Calculated properties

We ran transition-state theory with Eckart tunneling on PBE0-D3(BJ)//ωB97X-D3(BJ) on the homogeneous gas reaction of IrCl3 with N2O yielding IrOCl3 and N2 by transfer of an oxygen atom (remark: the same calculation in ωB97M-V missed its lab check on rates; needs a change of spin, so may be far slower; strong spin-orbit coupling is left out; a far lower saddle may exist) and found that its log10 of the high-pressure rate constant k∞ (cm³ molecule⁻¹ s⁻¹) on the triplet potential energy surface at T = 100 °C is -20.9, its log10 of the high-pressure rate constant k∞ (cm³ molecule⁻¹ s⁻¹) on the triplet potential energy surface at T = 200 °C is -19.3, its log10 of the high-pressure rate constant k∞ (cm³ molecule⁻¹ s⁻¹) on the triplet potential energy surface at T = 300 °C is -18.1 and its log10 of the high-pressure rate constant k∞ (cm³ molecule⁻¹ s⁻¹) on the triplet potential energy surface at T = 400 °C is -17.3.
When the vapor-phase oxidative addition (OA) step Ru(CH2CHCHCH2)(CO)2 + H2O → RuH(CH2CHCHCH2)(OH)(CO)2 is calculated with transition-state theory with Eckart tunneling on CCSD(T)//ωB97X-D3(BJ) (remark: the same calculation in ωB97M-V missed its lab check on rates; part of the path wasn't followed, so the barrier may be higher; may be far slower at low pressure; its basis overbinds saddles with such heavy atoms, so the barrier is probably too low), the base-10 logarithm of the limiting high-pressure rate constant k∞ in cm³ molecule⁻¹ s⁻¹ at 100 °C is -26.9, the base-10 logarithm of the limiting high-pressure rate constant k∞ in cm³ molecule⁻¹ s⁻¹ at 200 °C is -24.2, the base-10 logarithm of the limiting high-pressure rate constant k∞ in cm³ molecule⁻¹ s⁻¹ at 300 °C is -22.3 and the base-10 logarithm of the limiting high-pressure rate constant k∞ in cm³ molecule⁻¹ s⁻¹ at 400 °C is -21.0.
When gas-phase silyl group transfer between SiH2I2 and SiHCl3 producing SiH2ISiCl3 and HI is calculated with transition-state theory with Eckart tunneling on CCSD(T)//ωB97X-D3(BJ) (remark: not checked against measurements; its basis overbinds saddles with such heavy atoms, so the barrier is probably too low), the base-10 logarithm of the limiting high-pressure rate constant k∞ in cm³ molecule⁻¹ s⁻¹ at 100 °C is -48.3, the base-10 logarithm of the limiting high-pressure rate constant k∞ in cm³ molecule⁻¹ s⁻¹ at 200 °C is -41.2, the base-10 logarithm of the limiting high-pressure rate constant k∞ in cm³ molecule⁻¹ s⁻¹ at 300 °C is -36.6 and the base-10 logarithm of the limiting high-pressure rate constant k∞ in cm³ molecule⁻¹ s⁻¹ at 400 °C is -33.3.
When the abstraction ZrF4(g) + GeH3(g) → ZrF3(g) + GeH3F(g) is calculated with transition-state theory with Eckart tunneling on CCSD(T)//ωB97X-D3(BJ) (remark: not checked against measurements; its basis overbinds saddles with such heavy atoms, so the barrier is probably too low), the base-10 logarithm of the limiting high-pressure rate constant k∞ in cm³ molecule⁻¹ s⁻¹ at 100 °C is -26.3, the base-10 logarithm of the limiting high-pressure rate constant k∞ in cm³ molecule⁻¹ s⁻¹ at 200 °C is -23.1, the base-10 logarithm of the limiting high-pressure rate constant k∞ in cm³ molecule⁻¹ s⁻¹ at 300 °C is -21.3 and the base-10 logarithm of the limiting high-pressure rate constant k∞ in cm³ molecule⁻¹ s⁻¹ at 400 °C is -20.0.